Bi₂Mg₈O₁₁ (P1̄), element: O, temperature: 1200, vacancies: 2 by PET-MAD corrected by r2SCAN+U, by classical dynamics → log10 of O's tracer diffusion coefficient (or its upper limit) at 1200 K with 2% of its sites empty, in dynamics under a potential corrected by DFT -5.79 cm²/s, log ionic conductivity of O (or its upper limit) at 1200 K with 2% of its sites empty -0.39 log₁₀ of S/cm
Bi₅La₃O₁₂ (P1̄), element: O, temperature: 1200, vacancies: 2 by PET-MAD corrected by r2SCAN+U, by classical dynamics → log10 of O's tracer diffusion coefficient (or its upper limit) at 1200 K with 2% of its sites empty, in dynamics under a potential corrected by DFT -5.52 cm²/s, log ionic conductivity of O (or its upper limit) at 1200 K with 2% of its sites empty 0.06 log₁₀ of S/cm, activation energy of O's diffusion with 2% of its sites empty, in dynamics under a potential corrected by DFT 0.70 eV
SrBi2O4 (C2/c) by PET-MAD corrected by r2SCAN+U, by classical dynamics → log10 of O's tracer diffusion coefficient (or its upper limit) at 1200 K with 2% of its sites empty, in dynamics under a potential corrected by DFT -6.45 cm²/s, log ionic conductivity of O (or its upper limit) at 1200 K with 2% of its sites empty -1.02 log₁₀ of S/cm
BiLaO₃ (P4̄3m), element: O, temperature: 1200, vacancies: 2 by PET-MAD corrected by r2SCAN+U, by classical dynamics → log10 of O's tracer diffusion coefficient (or its upper limit) at 1200 K with 2% of its sites empty, in dynamics under a potential corrected by DFT -5.87 cm²/s, log ionic conductivity of O (or its upper limit) at 1200 K with 2% of its sites empty -0.41 log₁₀ of S/cm, activation energy of O's diffusion with 2% of its sites empty, in dynamics under a potential corrected by DFT 0.89 eV